Calculated properties

| formula | symmetry | system | method | result |
|---|---|---|---|---|
| tetragonal CoIr9Ru2 | P4/mmm | at 3 GPa | LDA | net magnetic moment μ 0.00 μB/atom |
| tetragonal SnPt6Ti | P4/mmm | - | PET-OMat-S (machine-learned potential) | wavenumber of the lowest-lying optical phonon at the Brillouin zone centre (negative if imaginary) 64.73 cm-1 |
| tetragonal TaNiF6 | P4/mmm | P4/mmm-ordered, unlike-pair fraction 67% | PBEsol | computed VBM–CBM gap 0.00 eV |
| LaTaSbO6 | P312 | on the lattice of LaRuSbO6 | PBEsol | elastic stiffness constant C33 162.4 GPa; elastic stiffness constant C44 61.85 GPa; ν_VRH 0.370; longitudinal wave velocity of the polycrystalline aggregate 5.556 km s⁻¹; aggregate shear-wave velocity V_S 2.527 km s⁻¹; Θ_D (elastic) 354.3 K |
| tetragonal Pd3V2 | I4/mmm | uniaxial strain ∥ [110]: -1.5% | PBEsol | density of electronic states g(E) within roughly 0.2 eV on either side of the Fermi level 0.987 states/eV per atom; E(ε) − E(0) 1.377 meV per atom; uniaxial normal stress (compression negative) -1.934 GPa |
| HfZr2MoTe8 | C2/m | - | r²SCAN+rVV10 | ⟨d_NN⟩ (Mo site, 6-fold coordination) 2.793 Å |
| tetragonal C4H12Cl2CoN20 | P4nc | at 16 GPa | PBEsol+SOC | computed VBM–CBM gap 0.56 eV |
| Rb2VSeCl5 | I4mm | - | r2SCAN | lowest photon energy hν with α ≥ 10 μm⁻¹ 1.683 eV; power reflection coefficient at 589 nm 25.48 %; optical constant n at 589 nm 2.359; imaginary part of the refractive index at 589 nm 1.175; optical constant n at 193 nm 1.363; imaginary part of the refractive index at 193 nm 0.369 |